Computed values

Formula & Symmetry & Theory & R(450 nm) [%] & R(550 nm) [%] & R(633 nm) [%] & R(650 nm) [%] \\
\hline
PuAu2Si2 & I4/mmm & r2SCAN & 48 & 49 & 48 & 49 \\
Au₆Cu₂Zn & No. 12 & r2SCAN & 49 & 65 & 81 & 84 \\